DFT results

copper in place of an tantalum atom in amorphous Ta50Si20N30, mean over sites by r2SCAN (remark: not checked against measurements; a learned potential made the glass; only 1 site gave a value; sites were chosen for an easy hop of the host's atom) → binding energy to a neighboring Ta vacancy (positive = attractive) -0.44 eV
beryllium in place of an tantalum atom in amorphous Ta39Al14N47, mean over sites by PBEsol on r²SCAN geometries (remark: not checked against measurements; a learned potential made the glass; only 1 site gave a value; sites were chosen for an easy hop of the host's atom) → binding energy to a neighboring Ta vacancy (positive = attractive) 0.10 eV, vacancy-hop activation energy relative to Ta self-diffusion (migration barrier difference minus binding energy) -1.57 eV
gallium in place of an tantalum atom in amorphous Ni50Ta50, mean over sites by PBEsol on r²SCAN geometries (remark: not checked against measurements; a learned potential made the glass; only 2 sites gave a value; sites were chosen for an easy hop of the host's atom) → binding energy to a neighboring Ta vacancy (positive = attractive) -0.01 eV, Em (hop into adjacent Ta vacancy) 0.26 eV
Cu on Ta's site in amorphous Ta50N32O18, mean over sites by r2SCAN (remark: not checked against measurements; a learned potential made the glass; only 2 sites gave a value; sites were chosen for an easy hop of the host's atom) → binding energy to a neighboring Ta vacancy (positive = attractive) -0.06 eV
niobium in place of an tantalum atom in amorphous Ta4N, mean over sites by r2SCAN (remark: not checked against measurements; a learned potential made the glass; sites were chosen for an easy hop of the host's atom) → binding energy to a neighboring Ta vacancy (positive = attractive) 0.06 eV, Em (hop into adjacent Ta vacancy) 0.64 eV, vacancy-hop activation energy relative to Ta self-diffusion (migration barrier difference minus binding energy) -0.20 eV
beryllium in place of an tantalum atom in amorphous TaC, mean over sites by r2SCAN (remark: not checked against measurements; a learned potential made the glass; some hops don't start from their lowest state; some hops differ from the host atom's; only 1 site gave a value; sites were chosen for an easy hop of the host's atom) → binding energy to a neighboring Ta vacancy (positive = attractive) -0.82 eV, vacancy-hop activation energy relative to Ta self-diffusion (migration barrier difference minus binding energy) -0.51 eV
V on Ta's site in amorphous Ta4N, mean over sites by r2SCAN (remark: not checked against measurements; a learned potential made the glass; sites were chosen for an easy hop of the host's atom) → binding energy to a neighboring Ta vacancy (positive = attractive) -0.21 eV, Em (hop into adjacent Ta vacancy) 0.86 eV, vacancy-hop activation energy relative to Ta self-diffusion (migration barrier difference minus binding energy) 0.29 eV
germanium in place of an tantalum atom in amorphous Ta50Si20N30, mean over sites by PBEsol on r²SCAN geometries (remark: not checked against measurements; a learned potential made the glass; some hops differ from the host atom's; sites were chosen for an easy hop of the host's atom) → binding energy to a neighboring Ta vacancy (positive = attractive) 0.39 eV